Simulation summary

| compound | case | functional | remark | result |
|---|---|---|---|---|
| the reaction MoO(acac)* → MoO* + acac* on Mo(321) | acac: acetylacetonate | r2SCAN+rVV10//rev-vdW-DF2 | the same calculation in rev-vdW-DF2 missed its lab check | E<sub>a</sub> from the adsorbed reactant 0.77 eV |
| vacant Si site near the interface between a pseudomorphic Si<sub>0.5</sub>Ge<sub>0.5</sub> layer and its Si(001) substrate | depth 7.5 Å in Si (interface 1), site coordinated by 4 Si | TASK | one site in one model; the same calculation in HSE06 missed its lab check | Hubbard U of the defect level, U_eff, with q = +1 as the middle charge state 0.01 eV; Hubbard U of the defect level, U_eff, with q = 0 as the middle charge state 0.60 eV; Hubbard U of the defect level, U_eff, with q = -1 as the middle charge state 0.05 eV |
| the reaction Si2Cl6* → SiCl2SiCl3* + Cl* on Ni-terminated δ-Ni2Si(100) (axes b < a < c) precovered with 22.9 Ni per nm² | 1.05 nm² cell | RPBE//rev-vdW-DF2 | the saddle is mainly another motion than the bond's breaking; the reactant is unbound in this method, so this means little | E<sub>a</sub> from the adsorbed reactant 0.10 eV |
| gas-phase reaction AlH(C<sub>2</sub>H<sub>5</sub>)<sub>2</sub> + H<sub>2</sub> → AlH<sub>2</sub>(C<sub>2</sub>H<sub>5</sub>) + C<sub>2</sub>H<sub>6</sub> | - | ωB97M-V//ωB97X-D3(BJ) | this method missed its lab check on activation energies | Δ‡H at 298 K (singlet PES, referenced to separated reactants) 103.0 kJ/mol |